Computed values

unsupported 5-cation-layer (111) slab cleaved from ferroelectric o-Hf₀.₅Zr₀.₅O₂ (Pca21), polar axis c, Hf and Zr in alternate planes, with 2 H2O taken up on each face per 45 Å² cell by one-shot HSE06 on r2SCAN+rVV10 orbitals and geometries (remark: the same calculation in r2SCAN+rVV10 missed its lab check; includes the effect of the field from its faces' net charge) => ΔE per adsorbed H₂O with respect to the clean film (negative when adsorption is favored) -1.221 eV
unsupported 8-cation-layer (111) slab cleaved from ferroelectric o-ZrO₂ (Pca21), polar axis c, with 4 H2O taken up on each face per 46 Å² cell by one-shot HSE06 on r2SCAN+rVV10 orbitals and geometries (remark: the same calculation in r2SCAN+rVV10 missed its lab check; includes the effect of the field from its faces' net charge) => ΔE per adsorbed H₂O with respect to the clean film (negative when adsorption is favored) -0.963 eV
unsupported 6-cation-layer (001) slab cleaved from ferroelectric o-HfO₂ (Pca21), polar axis c, with 1 × (Cl⁻ added on the positive face and H⁺ added on the negative face) per 26 Å² cell by HSE06 on r2SCAN+rVV10 geometries (remark: not checked against measurements; rough, as the bare film leaves this phase) => E(products) − E(reactants) per pair of charges put on the faces when the bare slab takes up HCl -0.672 eV